CdInAlS4, sheet; HSE06@PBE; calculated band gap 1.92 eV